At the HSE06@PBE level, InAlO3 [Imma] (on the lattice of LaAlO3) shows a calculated band gap E_g of 2.72 eV.
At the rev-vdW-DF2 level, ordered Si1.5Ge0.5C [P3m1] (at p = 2 GPa) shows a calculated band gap E_g of 0.00 eV.
At the HSE06@PBE level, cubic BaSnO3 [Pm-3m] (at 6 GPa) shows a calculated band gap E_g of 2.59 eV. In experiments on BaSnO3 (perovskite, Pm-3m) at ambient pressure, the band gap is 3.1 eV.
At the RPBE+SOC level, AlMo3Nb3Pt [R3] (+1% uniaxial deformation along [0001]) shows a calculated band gap E_g of 0.00 eV.
At the HSE06 level, Al2Ba3HfO8 [Cm] shows a calculated band gap E_g of 4.30 eV.
At the HSE06@PBE level, MgCdW2O8 [P2] (+3.6% uniaxial strain along [001]) shows a calculated band gap E_g of 4.84 eV.
At the WC level, Co8SiGe3 [P-6m2] (at 5 GPa) shows a calculated band gap E_g of 0.00 eV.
According to HSE06@PBE, AsIn3P2 [Imm2] has a calculated band gap E_g of 1.09 eV.
At the LDA level, S8Sn3W [Imm2] (fixed WMo3S8 cell) shows a calculated band gap E_g of 0.00 eV.
At the r2SCAN+rVV10 level, Pb2Bi2Se5 [P-3m1] (+2% biaxial strain in the (0001) plane) shows a calculated band gap E_g of 0.62 eV.
At the PBEsol level, a sheet of HfSSe shows a calculated band gap E_g of 0.65 eV.
According to HSE06@PBE, ordered Sn0.25Ge0.25Si0.5O2 [P3] has a calculated band gap E_g of 4.85 eV.
At the LDA level, In2Ga2As3Sb [Amm2] shows a calculated band gap E_g of 0.00 eV.
According to r2SCAN+rVV10, Al2B4N5Sb [Amm2] has a calculated band gap E_g of 0.00 eV.
According to PBE0@PBE, F6Mg2RbTl [P4/mmm] has a calculated band gap E_g of 6.62 eV.
According to r2SCAN, TaNb3C4 [P-6m2] (+2.4% biaxial strain in the (0001) plane) has a calculated band gap E_g of 0.00 eV.
According to r2SCAN, CaTe3 [P4/mmm] has a calculated band gap E_g of 0.00 eV.
According to PW91, ordered InGa0.5Al0.5Se3 [P-6m2] (at p = 0.5 GPa) has a calculated band gap E_g of 0.00 eV.
According to r2SCAN, AlBNP [P-6m2] (-1% uniaxial deformation along [11-20]) has a calculated band gap E_g of 0.28 eV.
According to PBE, Nb2O10TaV [Amm2] ((100) in-plane biaxial strain of +1%) has a calculated band gap E_g of 1.73 eV.
According to PBE, CdIn2S4 [Fd-3m] has a calculated band gap E_g of 1.03 eV. Experiment gives it a band gap of 2.3 eV (spinel).
At the PBEsol level, Sn2GeSiO8 [Cmmm] (-3% uniaxial strain along [010], other dimensions held) shows a calculated band gap E_g of 1.65 eV.
According to PBE, zinc-blende MnN ((110) in-plane biaxial strain of +2%) has a calculated band gap E_g of 0.00 eV.
At the HSE06@PBE level, NbO5Ta [P21/m] ((001) in-plane biaxial strain of +1.6%) shows a calculated band gap E_g of 4.20 eV.